First-principles data

1. ordered NaBr0.8Cl0.2 in R-3m: DD-RSH-CAM with spin-orbit coupling calculated smallest vertical gap relative to the band gap E_g, both from DD-RSH-CAM 0.00 eV
2. NaSb3O4I2 in P1: DD-RSH-CAM with spin-orbit coupling calculated smallest vertical gap relative to the band gap E_g, both from DD-RSH-CAM 0.23 eV
3. BaAg2GeS4 in I-42m: DD-RSH-CAM with spin-orbit coupling calculated smallest vertical gap relative to the band gap E_g, both from DD-RSH-CAM 0.45 eV
4. sodium iodide (NaI) in R-3m: DD-RSH-CAM with spin-orbit coupling calculated smallest vertical gap relative to the band gap E_g, both from DD-RSH-CAM 0.00 eV
5. AgCdTeI in R3m: DD-RSH-CAM with spin-orbit coupling calculated smallest vertical gap relative to the band gap E_g, both from DD-RSH-CAM 0.00 eV
6. Al3PS3 in Pm: DD-RSH-CAM calculated smallest vertical gap relative to the band gap E_g, both from DD-RSH-CAM 0.00 eV
7. zinc-blende cadmium(II) selenide in F-43m: DD-RSH-CAM with spin-orbit coupling calculated smallest vertical gap relative to the band gap E_g, both from DD-RSH-CAM 0.00 eV
8. tritin tetraoxide (Sn3O4) in P2_1/c: DD-RSH-CAM with spin-orbit coupling calculated smallest vertical gap relative to the band gap E_g, both from DD-RSH-CAM 0.28 eV
9. Cd7In2Te10 in C2: DD-RSH-CAM with spin-orbit coupling calculated smallest vertical gap relative to the band gap E_g, both from DD-RSH-CAM 0.00 eV
10. Ga6S7 in P3m1: DD-RSH-CAM with spin-orbit coupling calculated smallest vertical gap relative to the band gap E_g, both from DD-RSH-CAM 0.17 eV
11. CaMgCdN2 in P3m1: DD-RSH-CAM with spin-orbit coupling calculated smallest vertical gap relative to the band gap E_g, both from DD-RSH-CAM 0.00 eV
12. Ba3SbI3 in Pmmm: DD-RSH-CAM with spin-orbit coupling calculated smallest vertical gap relative to the band gap E_g, both from DD-RSH-CAM 0.07 eV
13. magnesium germanium nitride (MgGeN2) in I-42d: DD-RSH-CAM with spin-orbit coupling calculated smallest vertical gap relative to the band gap E_g, both from DD-RSH-CAM 0.00 eV
14. calcium silicon nitride (CaSiN2) in I-42d: DD-RSH-CAM calculated smallest vertical gap relative to the band gap E_g, both from DD-RSH-CAM 0.22 eV
15. Cs2TeSe4 in Cmcm: DD-RSH-CAM with spin-orbit coupling calculated smallest vertical gap relative to the band gap E_g, both from DD-RSH-CAM 0.05 eV
16. LiTl2InF6 in Fm-3m: DD-RSH-CAM with spin-orbit coupling calculated smallest vertical gap relative to the band gap E_g, both from DD-RSH-CAM 0.00 eV